Relaxed structures from a DFT study of interstitial W in Ga3AlAs4 (P-43m)

They can include metastable forms and reference structures, such as a clean host or a free molecule. Learned potentials proposed many of the starting structures, and made any amorphous part.

A periodic cell (Al6As24Ga18W, charge +4), relaxed in r2SCAN:
49
Lattice="-5.6712 -5.6712 5.6712 -5.6712 5.6712 5.6712 -5.6712 0 -11.3425" pbc="T T T"
As -7.068 -1.387 -9.895
As -7.095 1.409 -7.079
Ga -8.492 -2.579 -5.924
Ga -8.548 2.846 -5.71
Al -5.675 0.038 -5.638
As -9.834 -4.199 -4.283
As -9.906 1.416 -4.26
As -7.102 -1.429 -4.189
Ga -11.323 2.834 -2.868
Ga -11.405 -2.778 -2.787
Ga -8.523 0.041 -2.794
Ga -2.808 0.024 -2.829
Ga -5.515 -2.733 -2.733
As -7.076 -4.177 -1.425
As -9.906 -1.424 -1.444
As -12.803 1.417 -1.416
As -7.099 1.433 -1.402
As -4.193 -1.323 -1.326
As -10.01 4.192 -1.328
Al -11.352 -0.064 -0.059
Ga -8.543 -2.773 0.045
Al -5.713 0.033 0.039
Ga -8.502 2.829 0.032
As -9.913 -4.252 1.436
As -12.73 -1.451 1.408
As -7.119 -1.389 1.436
As -10 1.403 1.43
As -4.263 1.448 1.417
As -7.11 4.264 1.431
W -13.051 1.449 1.485
Ga -5.714 -2.854 2.812
Ga -2.834 0.046 2.801
Ga -5.707 2.824 2.827
Ga -11.287 -2.846 2.906
Ga -8.54 -0.023 2.884
Ga -14.109 -0.275 3.065
As -4.363 -1.312 4.166
As -7.126 1.443 4.248
As -4.278 4.232 4.243
As -7.081 -4.227 4.287
As -9.924 -1.419 4.291
Al -5.679 5.639 5.627
Ga -8.509 -2.828 5.689
Al -11.335 -0.021 5.681
Al -5.715 0.054 5.689
Ga -8.488 2.842 5.697
As -7.092 -1.4 7.089
As -9.934 1.443 7.09
Ga -8.583 -0.046 8.491

A periodic cell (Al6As24Ga18W, charge +4, atomic moments summing to 1.7 μB), relaxed in r2SCAN:
49
Lattice="-5.6712 -5.6712 5.6712 -5.6712 5.6712 5.6712 -5.6712 0 -11.3425" pbc="T T T"
As -7.078 -1.417 -9.881
Ga -8.487 0.027 -8.51
As -7.081 1.422 -7.069
Ga -8.577 -2.652 -5.816
Ga -8.543 2.846 -5.7
Al -11.32 5.618 -5.664
Al -5.66 0.058 -5.637
As -9.85 -4.255 -4.231
As -12.749 -1.407 -4.23
As -7.105 -1.405 -4.226
As -9.92 1.424 -4.24
Ga -11.36 -2.809 -2.813
Ga -5.502 -2.672 -2.752
Ga -2.791 0.025 -2.803
Ga -8.529 0.05 -2.798
Ga -11.349 2.822 -2.833
As -9.863 -1.461 -1.454
As -12.793 1.399 -1.354
As -7.075 1.418 -1.41
As -4.171 -1.344 -1.309
As -10.018 4.171 -1.296
Al -11.257 -0.1 -0.063
Ga -8.505 -2.815 0.038
Al -5.678 0.029 0.047
Ga -8.462 2.831 0.024
As -12.746 -1.413 1.434
As -7.089 -1.414 1.424
As -9.961 1.397 1.442
As -4.245 1.433 1.439
As -7.097 4.265 1.441
As -9.899 -4.252 1.451
W -12.85 1.435 1.514
Ga -5.696 -2.867 2.831
Ga -5.686 2.821 2.83
Ga -11.282 -2.826 2.899
Ga -8.502 -0.059 2.894
Ga -14.253 -0.223 3.007
As -4.346 -1.332 4.189
As -12.728 1.415 4.226
As -7.105 1.427 4.242
As -7.049 -4.247 4.311
As -9.895 -1.44 4.302
As -4.28 4.225 4.255
Ga -8.478 -2.85 5.711
Al -11.293 -0.047 5.703
Al -5.707 0.039 5.702
Ga -8.469 2.807 5.708
As -9.918 1.427 7.109
Ga -8.564 -0.062 8.518

A periodic cell (Al6As24Ga18W, charge +2, atomic moments summing to 1.6 μB), relaxed in r2SCAN:
49
Lattice="-5.6712 -5.6712 5.6712 -5.6712 5.6712 5.6712 -5.6712 0 -11.3425" pbc="T T T"
As -7.076 -1.394 -9.91
As -7.089 1.423 -7.08
Ga -8.634 -2.708 -5.824
Ga -8.554 2.83 -5.702
Al -5.686 0.02 -5.647
As -9.91 -4.212 -4.259
As -12.767 -1.401 -4.24
As -7.103 -1.441 -4.232
As -9.942 1.424 -4.248
As -4.259 1.425 -4.24
Ga -11.358 -2.809 -2.818
Ga -8.521 0.02 -2.831
Ga -2.802 0.047 -2.834
Ga -5.649 2.834 -2.784
Ga -11.346 2.853 -2.837
Ga -5.54 -2.705 -2.687
As -7.065 -4.208 -1.412
As -9.904 -1.42 -1.444
As -12.791 1.43 -1.399
As -7.108 1.425 -1.405
As -9.974 4.232 -1.361
As -4.182 -1.313 -1.328
Ga -8.533 -2.811 0.011
Al -11.334 -0.083 -0.047
Al -16.996 -0.004 -0.005
Al -5.705 0.037 0.041
Ga -8.507 2.849 0.015
As -12.748 -1.466 1.402
As -7.123 -1.4 1.419
As -9.979 1.435 1.436
As -4.265 1.45 1.424
As -7.103 4.271 1.426
W -12.824 1.452 1.464
Ga -5.705 -2.83 2.82
Ga -2.822 0.047 2.807
Ga -5.697 2.84 2.837
Ga -14.219 -0.147 2.914
Ga -8.545 -0.018 2.863
As -4.332 -1.313 4.179
As -7.127 1.436 4.245
As -7.07 -4.227 4.28
As -9.927 -1.421 4.281
As -4.281 4.247 4.251
Ga -8.503 -2.826 5.688
Al -11.332 -0.012 5.676
Al -5.72 0.038 5.687
Ga -8.488 2.838 5.704
As -9.937 1.436 7.096
Ga -8.556 -0.023 8.512

A periodic cell (Al6As24Ga18W), relaxed in r2SCAN:
49
Lattice="-5.6712 -5.6712 5.6712 -5.6712 5.6712 5.6712 -5.6712 0 -11.3425" pbc="T T T"
Ga -8.487 0.007 -8.513
As -7.087 1.426 -7.088
Ga -8.58 -2.786 -5.734
Al -11.353 0.005 -5.658
Al -5.665 0.015 -5.676
Ga -8.52 2.844 -5.676
As -9.976 -4.265 -4.252
As -7.078 -1.374 -4.264
As -9.934 1.422 -4.253
As -12.754 4.25 -4.257
Ga -2.829 0.011 -2.859
Ga -11.348 -2.824 -2.836
Ga -5.605 -2.777 -2.776
Ga -8.502 0.006 -2.847
Ga -11.344 2.835 -2.832
As -9.898 -1.433 -1.456
As -7.069 -4.253 -1.37
As -4.214 -1.397 -1.392
As -12.747 1.389 -1.428
As -7.083 1.419 -1.42
As -9.935 4.236 -1.395
Al -11.29 -0.039 -0.062
Ga -8.511 -2.828 -0.01
Al -5.681 0.002 0.002
Ga -8.491 2.836 -0.002
As -9.923 -4.245 1.411
As -12.728 -1.414 1.384
As -7.096 -1.413 1.414
W -12.786 1.448 1.443
As -9.914 1.388 1.38
As -4.249 1.411 1.413
As -7.079 4.252 1.418
Ga -11.333 -2.824 2.842
Ga -5.688 -2.846 2.814
Ga -8.529 -0.016 2.843
Ga -5.682 2.815 2.83
Ga -14.23 -0.052 2.898
As -7.08 -4.264 4.245
As -4.282 -1.393 4.223
As -4.27 4.233 4.244
As -9.915 -1.435 4.266
As -7.098 1.405 4.253
Ga -8.49 -2.85 5.67
Al -11.323 -0.02 5.666
Ga -8.491 2.813 5.691
Al -5.663 5.652 5.655
As -7.096 -1.413 7.089
As -9.926 1.408 7.092
Ga -8.529 -0.02 8.52

A periodic cell (Al6As24Ga18W, charge +6), relaxed in r2SCAN with forces of up to 0.12 eV/Å left:
49
Lattice="-5.6712 -5.6712 5.6712 -5.6712 5.6712 5.6712 -5.6712 0 -11.3425" pbc="T T T"
As -7.063 1.357 -7.121
Ga -8.509 -2.611 -5.671
Ga -8.503 2.641 -5.677
Al -5.667 0.017 -5.636
As -9.894 -4.282 -4.264
As -7.043 -1.407 -4.214
As -9.943 1.359 -4.226
Ga -11.169 3.035 -3.027
Ga -8.457 0.012 -2.831
Ga -2.858 -0.029 -2.823
Ga -11.501 -2.642 -2.658
Ga -5.442 2.649 -2.645
As -7.025 -4.216 -1.392
As -15.573 -1.405 -1.393
As -9.831 -1.439 -1.426
As -4.268 -1.411 -1.425
As -12.788 1.401 -1.405
As -7.096 1.422 -1.41
As -9.944 4.23 -1.355
Ga -8.454 -2.845 0.042
W -14.173 0.015 -0.006
Al -11.139 0.002 0.009
Al -5.67 -0.018 -0.005
Al -0.203 0.002 -0.014
Ga -8.481 2.812 0.014
As -9.887 -4.263 1.388
As -12.788 -1.402 1.397
As -7.07 -1.409 1.419
As -1.506 -1.442 1.425
As -4.237 1.417 1.4
As -7.113 4.287 1.404
As -9.887 1.44 1.459
Ga -5.883 2.65 2.635
Ga -5.702 -2.834 2.821
Ga -8.476 -0.027 2.822
Ga -2.881 0.01 2.829
Ga -11.308 2.836 2.841
Ga -14.147 0.001 3.057
As -7.119 -4.23 4.206
As -4.299 -1.405 4.211
As -9.893 -1.383 4.267
As -7.116 1.417 4.279
Ga -8.523 -2.86 5.65
Al -5.674 0.019 5.633
Ga -8.555 2.828 5.624
Al -11.34 -0.032 5.669
As -7.069 -1.437 7.024
As -9.982 1.454 7.059
Ga -8.534 0 8.287

A periodic cell (Al6As24Ga18W, charge +1, atomic moments summing to 0.8 μB), relaxed in r2SCAN:
49
Lattice="-5.6712 -5.6712 5.6712 -5.6712 5.6712 5.6712 -5.6712 0 -11.3425" pbc="T T T"
As -7.09 1.44 -7.09
Ga -8.571 -2.694 -5.732
Al -5.672 0.053 -5.662
Ga -8.542 2.844 -5.684
Al -11.332 5.656 -5.661
As -9.923 -4.25 -4.242
As -7.106 -1.325 -4.241
As -9.955 1.441 -4.244
Ga -11.347 -2.809 -2.838
Ga -5.603 -2.697 -2.784
Ga -2.817 0.034 -2.835
Ga -8.54 0.05 -2.817
Ga -11.377 2.844 -2.823
As -7.08 -4.244 -1.419
As -9.907 -1.422 -1.444
As -4.216 -1.358 -1.369
As -12.784 1.406 -1.39
As -7.102 1.44 -1.402
As -9.981 4.229 -1.362
Ga -8.505 -2.81 -0.005
Al -11.314 -0.068 -0.036
Al -5.694 0.028 0.021
Ga -8.507 2.857 0.023
As -9.914 -4.229 1.424
As -12.752 -1.43 1.409
As -7.098 -1.405 1.422
As -1.429 -1.405 1.43
As -9.947 1.407 1.41
As -4.265 1.436 1.427
As -7.095 4.271 1.429
W -12.808 1.456 1.466
Ga -5.7 -2.839 2.832
Ga -8.536 -0.02 2.85
Ga -2.832 0.03 2.831
Ga -5.697 2.835 2.84
Ga -11.326 -2.822 2.868
Ga -14.246 -0.129 2.913
As -4.309 -1.357 4.221
As -7.124 1.428 4.249
As -7.078 -4.243 4.284
As -9.922 -1.421 4.278
As -4.282 4.245 4.255
Ga -8.505 -2.831 5.691
Al -11.338 -0.012 5.668
Al -5.708 0.034 5.687
Ga -8.507 2.829 5.698
As -7.097 -1.4 7.097
As -9.942 1.425 7.1
Ga -8.545 -0.023 8.522

A periodic cell (Al6As24Ga18W, charge +3, atomic moments summing to 2.4 μB), relaxed in r2SCAN:
49
Lattice="-5.6712 -5.6712 5.6712 -5.6712 5.6712 5.6712 -5.6712 0 -11.3425" pbc="T T T"
As -7.087 -1.4 -9.896
As -7.102 1.429 -7.068
Ga -8.651 -2.698 -5.801
Al -5.678 0.043 -5.652
Ga -8.552 2.862 -5.696
As -9.914 -4.25 -4.246
As -12.764 -1.398 -4.236
As -7.099 -1.425 -4.243
As -9.934 1.436 -4.244
Ga -11.38 -2.822 -2.822
Ga -8.529 0.032 -2.829
Ga -2.803 0.044 -2.831
Ga -11.363 2.838 -2.835
Ga -5.527 -2.692 -2.703
As -9.88 -1.463 -1.472
As -12.801 1.412 -1.374
As -7.099 1.431 -1.428
As -4.177 -1.32 -1.325
As -10.007 4.194 -1.33
Al -11.256 -0.084 -0.101
Ga -8.523 -2.82 0.023
Al -5.698 0.043 0.03
Ga -8.485 2.844 0.011
As -9.929 -4.241 1.435
As -12.761 -1.375 1.42
As -7.113 -1.399 1.411
As -9.966 1.416 1.43
As -4.264 1.443 1.428
As -7.103 4.271 1.425
W -12.799 1.455 1.464
Ga -5.713 -2.841 2.82
Ga -2.834 0.038 2.822
Ga -5.697 2.833 2.832
Ga -11.312 -2.811 2.874
Ga -8.526 -0.032 2.879
Ga -14.301 -0.129 2.972
As -4.348 -1.323 4.184
As -12.742 1.431 4.246
As -7.12 1.437 4.245
As -4.292 4.244 4.249
As -7.078 -4.229 4.287
As -9.914 -1.428 4.284
Ga -8.503 -2.832 5.7
Al -11.309 -0.026 5.684
Al -5.716 0.045 5.693
Ga -8.486 2.828 5.705
Al -5.675 5.647 5.656
As -9.937 1.439 7.099
Ga -8.573 -0.036 8.511

A periodic cell (Al6As24Ga18W, charge +5, atomic moments summing to 0.8 μB), relaxed in r2SCAN with forces of up to 0.11 eV/Å left:
49
Lattice="-5.6712 -5.6712 5.6712 -5.6712 5.6712 5.6712 -5.6712 0 -11.3425" pbc="T T T"
As -7.068 1.367 -7.112
As -9.924 4.256 -7.081
Ga -8.505 -2.643 -5.686
Ga -8.501 2.674 -5.668
Al -5.663 0.012 -5.642
As -9.914 -4.263 -4.249
As -7.046 -1.413 -4.227
As -9.941 1.366 -4.233
Ga -11.19 3.002 -2.991
Ga -8.459 0.005 -2.836
Ga -2.858 -0.026 -2.82
Ga -11.472 -2.674 -2.684
Ga -5.475 2.685 -2.682
As -9.846 -1.427 -1.422
As -4.263 -1.416 -1.42
As -12.756 1.425 -1.43
As -7.091 1.418 -1.416
As -9.931 4.236 -1.363
Ga -8.464 -2.846 0.024
W -14.178 0.011 -0.008
Al -11.184 0.012 -0.003
Al -5.672 -0.02 -0.005
Al -0.171 0.011 0.001
Ga -8.477 2.813 0.011
As -9.887 -4.263 1.391
As -12.752 -1.422 1.416
As -7.08 -1.415 1.415
As -1.492 -1.437 1.428
As -9.89 1.433 1.444
As -4.242 1.411 1.402
As -7.11 4.284 1.41
Ga -5.849 2.679 2.671
Ga -5.705 -2.835 2.824
Ga -8.481 -0.021 2.816
Ga -2.878 0.006 2.834
Ga -11.306 2.831 2.837
Ga -14.14 -0.007 3.02
As -7.119 -4.237 4.218
As -4.301 -1.404 4.22
As -9.894 -1.384 4.263
As -12.703 1.446 4.271
As -7.117 1.416 4.277
Al -5.682 0.014 5.644
Ga -8.547 2.827 5.641
Ga -8.528 -2.857 5.653
Al -11.342 -0.029 5.668
As -7.08 -1.437 7.039
As -9.98 1.447 7.064
Ga -8.526 0.017 8.321

A periodic cell (Al12As48Ga36W, charge +2, atomic moments summing to 1.6 μB), relaxed in r2SCAN:
97
Lattice="5.6712 11.3425 5.6712 5.6712 5.6712 -11.3425 -5.6712 11.3425 -5.6712" pbc="T T T"
Ga 2.771 16.832 -14.099
As 4.243 12.758 -12.761
As 4.251 24.097 -12.76
As 1.356 15.536 -12.694
Al 5.65 11.366 -11.319
Ga 2.854 14.155 -11.304
Al -0.017 17.04 -11.317
Ga 2.816 19.889 -11.333
Al 5.65 22.71 -11.314
As 4.257 9.915 -9.934
As 1.405 12.747 -9.914
As 7.089 12.755 -9.915
As -1.422 15.584 -9.93
As 4.263 15.606 -9.928
As 1.425 18.438 -9.926
As 7.075 18.426 -9.928
As 4.26 21.268 -9.916
As 7.094 24.103 -9.913
Ga 5.673 8.536 -8.484
Ga 8.481 11.336 -8.474
Ga 2.858 11.352 -8.516
Ga 0.025 14.207 -8.504
Ga 5.678 14.187 -8.493
Ga 2.859 17.036 -8.511
Ga 8.503 17.01 -8.504
Ga 5.675 19.848 -8.499
Ga 0.002 19.854 -8.499
Ga 2.827 22.68 -8.504
Ga 8.503 22.67 -8.502
Ga 5.639 25.497 -8.525
As 4.26 7.083 -7.1
As 1.454 9.903 -7.128
As 7.065 9.944 -7.063
As -1.417 12.751 -7.084
As 4.247 12.766 -7.079
As 1.428 15.619 -7.101
As 7.091 15.6 -7.083
As 4.259 18.439 -7.077
As 9.93 18.424 -7.075
As 1.413 21.267 -7.085
As 7.087 21.266 -7.082
As 4.247 24.092 -7.087
Ga -2.939 14.278 -5.833
Ga 2.853 8.507 -5.675
Al 0.04 11.256 -5.72
Ga 2.831 14.209 -5.691
Ga 8.508 14.184 -5.672
Al 0.001 16.986 -5.678
Al 5.67 17.008 -5.675
Ga 2.824 19.846 -5.673
Ga 8.499 19.84 -5.672
Al 5.666 22.679 -5.675
Al 5.659 11.367 -5.645
As 1.416 7.099 -4.271
As -1.395 9.877 -4.277
As -4.223 12.785 -4.253
As 1.396 12.76 -4.253
As 4.258 15.59 -4.252
As 9.932 15.609 -4.256
As 1.402 18.416 -4.26
As 7.084 18.422 -4.259
As 4.251 21.266 -4.256
As 4.247 9.93 -4.248
W -1.472 12.776 -4.207
As 7.097 12.767 -4.249
As -1.438 15.553 -4.233
Ga 2.863 5.705 -2.871
Ga 2.87 17.046 -2.863
Ga -0.019 19.831 -2.854
Ga 5.668 19.842 -2.853
Ga 0.035 8.488 -2.8
Ga 2.829 11.315 -2.806
Ga 5.676 14.175 -2.834
Ga 8.5 17.011 -2.838
Ga 2.806 22.647 -2.841
Ga 0.15 14.285 -2.72
As 1.35 4.333 -1.497
As 4.258 7.08 -1.407
As 1.428 9.906 -1.394
As -1.422 12.792 -1.44
As 4.252 12.758 -1.423
As 7.085 15.599 -1.417
As 4.268 18.439 -1.413
As 1.394 21.248 -1.43
As 1.497 15.677 -1.344
Ga 2.852 8.493 0.025
Al 0.009 11.33 -0.017
Al 5.671 11.337 -0.004
Ga 2.859 14.148 0.029
Ga 8.498 14.173 -0.012
Al 5.674 17.008 -0.002
Ga 2.799 19.832 -0.035
Al 0.018 22.67 -0.009
As 4.255 9.934 1.419
As 7.092 12.755 1.416
As 4.258 15.599 1.417
Ga 5.645 14.147 2.813

A periodic cell (Al12As48Ga36W), relaxed in r2SCAN:
97
Lattice="5.6712 11.3425 5.6712 5.6712 5.6712 -11.3425 -5.6712 11.3425 -5.6712" pbc="T T T"
As 1.372 18.438 -15.594
Ga 2.768 16.953 -14.118
As 4.243 24.105 -12.756
As 1.392 15.555 -12.735
As 4.242 18.44 -12.719
Ga 2.836 8.505 -11.343
Al 0 11.345 -11.338
Al 5.671 11.349 -11.336
Ga 2.855 14.161 -11.329
Al -0.001 17.023 -11.336
Ga 2.818 19.869 -11.343
Al 5.655 22.693 -11.337
As 4.26 9.926 -9.934
As 1.413 12.763 -9.921
As 7.082 12.762 -9.917
As -1.411 15.592 -9.931
As 4.259 15.602 -9.927
As 1.412 18.441 -9.923
As 7.077 18.424 -9.925
As 4.248 21.274 -9.92
Ga 2.836 5.672 -8.504
Ga 5.673 8.523 -8.492
Ga -2.843 11.332 -8.491
Ga 2.847 11.344 -8.522
Ga 8.489 11.34 -8.491
Ga 0.007 14.187 -8.49
Ga 5.665 14.18 -8.502
Ga 2.842 17.025 -8.516
Ga 8.501 17.013 -8.506
Ga 5.67 19.853 -8.506
Ga 2.831 22.686 -8.501
Ga 8.505 22.68 -8.507
Ga 5.653 25.503 -8.525
As 4.259 7.086 -7.086
As 1.453 9.889 -7.13
As 7.07 9.942 -7.072
As -1.382 12.722 -7.088
As 4.244 12.765 -7.087
As 1.422 15.614 -7.095
As 7.086 15.594 -7.091
As 4.255 18.435 -7.087
As 9.923 18.422 -7.085
As 1.411 21.267 -7.09
As 7.085 21.27 -7.084
As 4.251 24.1 -7.084
Al -0.002 5.676 -5.671
Ga -2.844 8.526 -5.68
Ga 2.841 8.498 -5.671
Al 0.058 11.282 -5.732
Al 5.653 11.354 -5.661
Ga -2.901 14.241 -5.736
Ga 2.814 14.182 -5.68
Ga 8.5 14.181 -5.666
Al 0.002 17.005 -5.678
Al 5.67 17.007 -5.681
Ga 2.834 19.855 -5.673
As 1.411 7.095 -4.253
As -1.382 9.929 -4.292
As 4.241 9.933 -4.251
As 1.407 12.726 -4.289
As 7.083 12.758 -4.251
As -1.426 15.641 -4.251
As 4.253 15.592 -4.264
As 9.921 15.602 -4.259
As 1.412 18.432 -4.265
As 7.086 18.419 -4.265
As 4.252 21.273 -4.255
W -1.452 12.791 -4.227
Ga 2.853 5.686 -2.856
Ga 2.85 17.029 -2.856
Ga 5.669 19.837 -2.852
Ga 0.008 8.526 -2.827
Ga 5.661 8.514 -2.837
Ga 2.81 11.333 -2.826
Ga 0.054 14.245 -2.772
Ga 5.667 14.177 -2.836
Ga -0.009 19.839 -2.842
As 1.392 4.279 -1.462
As -1.41 7.085 -1.425
As 4.258 7.089 -1.415
As 1.42 9.919 -1.398
As 4.25 12.753 -1.422
As 1.452 15.626 -1.392
As 7.081 15.601 -1.416
As 4.252 18.436 -1.416
As 1.4 21.262 -1.424
Ga 2.841 8.497 0.011
Al -0.002 11.339 -0.011
Al 5.668 11.338 -0.004
Ga 2.842 14.157 0.013
Ga 8.501 14.18 -0.002
Al 0.007 22.679 -0.003
As 4.252 9.928 1.418
As 7.091 12.749 1.412
As 4.254 15.596 1.413
As 1.421 18.428 1.41
Ga 5.657 14.153 2.819

A periodic cell (Al12As48Ga36W, charge +1, atomic moments summing to 0.8 μB), relaxed in r2SCAN:
97
Lattice="5.6712 11.3425 5.6712 5.6712 5.6712 -11.3425 -5.6712 11.3425 -5.6712" pbc="T T T"
Ga 2.713 16.861 -14.047
As 4.21 18.41 -12.791
As 4.247 24.115 -12.755
As 1.334 15.495 -12.677
Ga 2.821 19.872 -11.365
Ga 2.837 8.506 -11.338
Al 5.661 11.357 -11.325
Ga 2.857 14.139 -11.3
Al -0.019 17.03 -11.317
Al 5.651 22.702 -11.333
As 4.264 9.919 -9.922
As 1.41 12.742 -9.907
As 7.078 12.772 -9.921
As -1.428 15.594 -9.92
As 4.257 15.612 -9.932
As 1.42 18.445 -9.935
As 7.073 18.424 -9.928
As 4.252 21.264 -9.932
Ga 2.837 5.676 -8.502
Ga 5.697 8.518 -8.495
Ga 2.846 11.335 -8.497
Ga 8.468 11.37 -8.472
Ga 0.019 14.203 -8.5
Ga 5.668 14.195 -8.503
Ga 2.846 17.037 -8.52
Ga 8.501 17.008 -8.506
Ga 5.672 19.854 -8.506
Ga 2.823 22.672 -8.512
Ga 8.506 22.678 -8.506
Ga 5.63 25.48 -8.528
As 4.267 7.089 -7.092
As 1.44 9.876 -7.112
As 7.066 9.952 -7.071
As -1.393 12.724 -7.115
As 4.249 12.772 -7.087
As 1.425 15.623 -7.101
As 7.085 15.601 -7.083
As 4.258 18.437 -7.088
As 9.926 18.422 -7.076
As 1.411 21.265 -7.089
As 7.091 21.268 -7.086
As 4.236 24.081 -7.086
Ga -2.844 14.295 -5.777
Ga 2.851 8.496 -5.664
Al -5.645 11.339 -5.671
Al 0.064 11.312 -5.738
Al 5.66 11.371 -5.655
Ga 2.83 14.208 -5.691
Ga 8.508 14.194 -5.665
Al 0.014 17.024 -5.691
Al 5.67 17.015 -5.676
Ga 2.833 19.851 -5.677
Al 5.671 22.68 -5.672
As 1.403 7.097 -4.256
As 4.255 9.933 -4.256
As -1.427 9.97 -4.251
As 1.439 12.729 -4.285
As 4.253 15.602 -4.256
As 9.932 15.613 -4.253
As 1.412 18.436 -4.261
As 7.089 18.422 -4.26
As 4.253 21.265 -4.261
As -4.214 12.737 -4.22
W -1.461 12.805 -4.218
As 7.091 12.773 -4.248
As -1.433 15.681 -4.245
Ga 2.845 17.034 -2.85
Ga 5.662 19.832 -2.854
Ga 2.84 5.692 -2.845
Ga 0.012 8.531 -2.822
Ga 5.67 8.513 -2.838
Ga 2.84 11.322 -2.816
Ga 5.669 14.184 -2.835
Ga 0.093 14.284 -2.825
Ga -0.014 19.844 -2.849
Ga 2.814 22.657 -2.845
As 1.369 4.282 -1.458
As -1.414 7.091 -1.426
As 4.254 7.095 -1.418
As 1.426 9.923 -1.404
As 4.256 12.759 -1.421
As 1.449 15.629 -1.379
As 7.085 15.603 -1.416
As 4.251 18.438 -1.407
As 1.4 21.263 -1.43
Ga 2.842 8.504 0.012
Al -0.002 11.34 -0.028
Al 5.67 11.338 -0.007
Ga 2.843 14.152 0.015
Ga 8.5 14.178 -0.007
Al 5.667 17.012 0
Ga 2.818 19.872 -0.015
As 4.253 9.932 1.414
As 7.089 12.752 1.409
As 4.251 15.594 1.414
As 1.426 18.432 1.413
Ga 5.65 14.146 2.817

A periodic cell (Al12As48Ga36W, charge +3, atomic moments summing to 2.4 μB), relaxed in r2SCAN:
97
Lattice="5.6712 11.3425 5.6712 5.6712 5.6712 -11.3425 -5.6712 11.3425 -5.6712" pbc="T T T"
Ga 2.71 16.869 -14.051
As 4.237 12.77 -12.773
As 1.336 15.503 -12.68
Al 5.647 11.373 -11.33
Ga 2.857 14.147 -11.293
Al -0.022 17.024 -11.306
Ga 2.804 19.89 -11.325
Al 5.656 22.716 -11.313
As 4.262 9.909 -9.95
As 1.4 12.736 -9.911
As 7.086 12.752 -9.92
As -1.435 15.575 -9.919
As 4.263 15.604 -9.926
As 1.421 18.43 -9.926
As 7.078 18.431 -9.921
As 4.266 21.265 -9.924
Ga 5.66 8.54 -8.471
Ga 2.872 11.35 -8.529
Ga 8.47 11.348 -8.465
Ga 0.033 14.209 -8.503
Ga 5.68 14.186 -8.492
Ga 2.865 17.041 -8.512
Ga 8.5 17.004 -8.506
Ga 5.672 19.848 -8.497
Ga 0.007 19.855 -8.497
Ga 2.823 22.668 -8.51
Ga 8.501 22.667 -8.504
Ga 5.624 25.483 -8.531
As 1.492 9.846 -7.166
As 4.263 7.063 -7.099
As 7.064 9.943 -7.064
As -1.41 12.742 -7.054
As 4.248 12.76 -7.081
As 1.433 15.621 -7.105
As 7.092 15.596 -7.084
As 4.261 18.439 -7.075
As 9.919 18.425 -7.079
As 1.414 21.266 -7.083
As 7.084 21.267 -7.085
As 4.238 24.081 -7.09
Al 0.119 11.225 -5.788
Ga -2.962 14.294 -5.812
Ga 2.874 8.485 -5.658
Ga 2.837 14.214 -5.702
Ga 8.502 14.176 -5.674
Al 0.02 17.006 -5.695
Al 5.663 16.997 -5.681
Ga 2.825 19.847 -5.675
Ga 8.487 19.836 -5.675
Al 5.662 22.676 -5.68
Al 5.659 11.369 -5.641
As 1.404 7.103 -4.27
As -1.409 9.96 -4.269
As 1.38 12.747 -4.263
As 9.924 15.602 -4.258
As 1.407 18.419 -4.258
As 7.081 18.407 -4.267
As 4.25 21.269 -4.254
As 4.249 9.931 -4.246
As -4.237 12.761 -4.248
W -1.442 12.775 -4.227
As 7.097 12.764 -4.247
As -1.43 15.571 -4.247
As 4.251 15.587 -4.246
Ga 2.854 5.707 -2.867
Ga 2.869 17.051 -2.86
Ga -0.025 19.827 -2.861
Ga 5.655 19.82 -2.875
Ga 0.031 8.511 -2.803
Ga 2.836 11.306 -2.794
Ga 5.678 14.174 -2.835
Ga 8.494 17.003 -2.841
Ga 2.799 22.642 -2.841
Ga 0.137 14.301 -2.71
As 1.337 4.325 -1.505
As 4.255 7.081 -1.412
As 1.433 9.903 -1.388
As -1.427 12.765 -1.435
As 4.256 12.758 -1.424
As 7.082 15.597 -1.417
As -1.416 18.424 -1.418
As 4.268 18.445 -1.403
As 1.386 21.247 -1.437
As 1.502 15.673 -1.338
Ga 2.857 8.488 0.028
Al 0.029 11.32 0.003
Al 5.673 11.333 -0.002
Ga 2.865 14.14 0.032
Ga 8.496 14.169 -0.017
Al 5.672 17.004 -0.002
Ga 2.798 19.85 -0.038
Al -0.007 22.655 -0.027
As 4.255 9.933 1.418
As 7.094 12.756 1.417
As 4.255 15.598 1.416
As 1.433 18.442 1.432
Ga 5.633 14.137 2.805

A periodic cell (Al6As24Ga18W, charge +3, net moment 3 μB), relaxed in HSE06:
49
Lattice="-5.6712 -5.6712 5.6712 -5.6712 5.6712 5.6712 -5.6712 0 -11.3425" pbc="T T T"
As -7.079 -1.398 -9.894
As -7.102 1.432 -7.06
Ga -8.666 -2.687 -5.815
Ga -8.547 2.869 -5.689
Al -11.334 5.651 -5.678
Al -5.692 0.037 -5.641
As -9.932 1.434 -4.25
As -9.898 -4.242 -4.238
As -12.766 -1.4 -4.235
As -7.107 -1.446 -4.238
As -4.266 1.43 -4.24
Ga -11.38 -2.824 -2.82
Ga -8.52 0.039 -2.832
Ga -2.801 0.048 -2.839
Ga -11.36 2.83 -2.836
Ga -5.513 -2.682 -2.692
As -9.858 -1.476 -1.485
As -12.797 1.414 -1.361
As -7.095 1.438 -1.425
As -4.163 -1.309 -1.312
As -10.022 4.187 -1.316
Al -11.24 -0.099 -0.119
Ga -8.515 -2.831 0.023
Al -5.7 0.047 0.033
Ga -8.494 2.836 0.016
As -12.756 -1.355 1.417
As -7.116 -1.395 1.409
As -9.983 1.409 1.43
As -4.264 1.444 1.425
As -7.105 4.269 1.417
W -12.794 1.453 1.454
Ga -5.72 -2.844 2.815
Ga -2.829 0.047 2.819
Ga -5.698 2.834 2.829
Ga -11.316 -2.804 2.871
Ga -8.534 -0.035 2.879
Ga -14.312 -0.14 2.98
As -4.363 -1.307 4.17
As -12.744 1.431 4.224
As -7.124 1.433 4.24
As -7.071 -4.24 4.289
As -9.923 -1.426 4.291
As -4.292 4.243 4.251
Ga -8.5 -2.835 5.695
Al -11.319 -0.018 5.681
Al -5.724 0.048 5.695
Ga -8.48 2.824 5.715
As -9.937 1.432 7.102
Ga -8.568 -0.035 8.516
